First-principles data

formula  space group  system  functional  remark  result
Rb3MnO3  P21/c  -  r2SCAN+U  -  rms displacement along one axis at 0 K (Rb) 0.051 Å; rms displacement along one axis at 0 K (Mn) 0.044 Å; rms displacement along one axis at 0 K (O) 0.067 Å
anti-bixbyite Mg3N2  -  -  DFT-r2SCAN  -  highest phonon frequency 678 cm-1; highest longitudinal phonon frequency at gamma 678 cm-1; mean phonon frequency 393 cm-1; Debye temperature of the mean phonon frequency 754 K; widest phonon gap 0 cm-1; zero point energy 73.1 meV/atom
ordered Mg0.5Hg0.5Se  P3m1, #156  -  r2SCAN and r2SCAN+rVV10  -  static dielectric constant 12.4
FeBiSr2O6  P21/c, #14  -  r2SCAN+U  -  mean on site force constant (Sr) 107 N/m; mean on site force constant (Bi) 467 N/m; mean on site force constant (Fe) 209 N/m; mean on site force constant (O) 145 N/m
AuAsTe  Pca21  electrons  r2SCAN + SOC  The undoped crystal's own electrons and holes change the coefficient by 10 μV/K or more up to 10¹⁸ per cm³ at 600 K and up to 10¹⁹ at 900 K, and the second set's often at heavier doping and lower temperature too. Those values hang on the gap, and on giving electrons and holes the same relaxation time. r2SCAN usually makes a gap too narrow. HSE06 gives these bands a gap of 0.72 eV  highest power factor over relaxation time (with a coefficient of at least 100 microvolt per K, 300 K) 6.4 ×10¹⁰ W/(m K² s); highest power factor over relaxation time (with a coefficient of at least 100 microvolt per K, 600 K) 36 ×10¹⁰ W/(m K² s)
In7Te10  R32, #155  at 300 K  r2SCAN+rVV10  -  frequency below which heat is carried (50%) 12 cm-1; frequency below which heat is carried (90%) 38 cm-1
CdBa2B6O12  R-3, #148  -  DFT-r2SCAN  -  vibrational free energy (50 K) 106 meV/atom; vibrational free energy (100 K) 104 meV/atom; vibrational free energy (200 K) 94 meV/atom; vibrational free energy (298 K) 79 meV/atom; vibrational free energy (600 K) 3 meV/atom; vibrational free energy (1000 K) -146 meV/atom
KBS2O8  P4/ncc, #130  -  DFT-r2SCAN  -  highest phonon frequency 1422 cm-1; highest longitudinal phonon frequency at gamma 1422 cm-1; mean phonon frequency 560 cm-1; Debye temperature of the mean phonon frequency 1075 K; widest phonon gap 115 cm-1; zero point energy 104.2 meV/atom